Simulation summary

We ran HSE06 + SOC on electrons in RbAu(SeO4)2 (space group C2/m) and found that its thermopower at 900 K for a doping level of 1e+18 cm⁻³ is -769 μV K⁻¹, its thermopower at 900 K for a doping level of 1e+19 cm⁻³ is -570 μV K⁻¹, its thermopower at 900 K for a doping level of 1e+20 cm⁻³ is -371 μV K⁻¹ and its thermopower at 900 K for a doping level of 1e+21 cm⁻³ is -166 μV K⁻¹. When MgBeTe₂ (magnesium beryllium telluride) (space group Pmn2₁, orthorhombic) is calculated with r²SCAN+rVV10 (remark: without LO-TO splitting), the highest Γ-point phonon frequency is 474 cm^-1. When ε-Co (space group P4₁32, cubic) is calculated with PBEsol, the room-temperature resistivity is 4.7 micro-ohm cm. As measured, Co (hcp, P63/mmc) has a resistivity of 6.2 μΩ cm. We ran r2SCAN on Mg₂RuO₄ (magnesium ruthenium oxide) (space group P4₁22, tetragonal) and found that its average second-order on-site IFC of Mg atoms is 186 N/m, its average second-order on-site IFC of Ru atoms is 510 N/m and its average second-order on-site IFC of O atoms is 219 N/m. We ran r²SCAN+U on MgCrF₆ (magnesium chromium fluoride) (space group R-3, rhombohedral) and found that its average second-order on-site IFC of Mg atoms is 169 N/m, its average second-order on-site IFC of Cr atoms is 615 N/m and its average second-order on-site IFC of F atoms is 145 N/m. When CaMgO₂ (calcium magnesium oxide) (space group Pmmn, orthorhombic) is calculated with r2SCAN, the largest phonon frequency in the Brillouin zone is 656 cm^-1, the highest zone-center longitudinal optical phonon frequency is 656 cm^-1, the phonon band center is 331 cm^-1, the Debye characteristic temperature from the first moment of the phonon spectrum is 635 K, the largest phonon band gap is 0 cm^-1 and the zero-point energy correction is 61.6 meV per atom. We ran r²SCAN+rVV10 on Cs₂Pd₃Te₄ (cesium palladium telluride) (space group Fmmm, orthorhombic) (calculated at 300 K) and found that its phonon frequency below which 50% of the heat is carried is 28 cm^-1 and its phonon frequency below which 90% of the heat is carried is 63 cm^-1. We ran r²SCAN+U on KLiMnO₂ (potassium lithium manganese oxide) (space group C2/m, monoclinic) and found that its u_rms(Mn) along a at 298 K is 0.084 Å, its Mn rms displacement from equilibrium along b, ⟨u_b²⟩^(1/2), at 298 K is 0.100 Å, its square root of the c-axis mean-square displacement (MSD) of Mn at 298 K is 0.094 Å, its u_rms(O) along a at 298 K is 0.111 Å, its O rms displacement from equilibrium along b, ⟨u_b²⟩^(1/2), at 298 K is 0.093 Å and its square root of the c-axis mean-square displacement (MSD) of O at 298 K is 0.104 Å.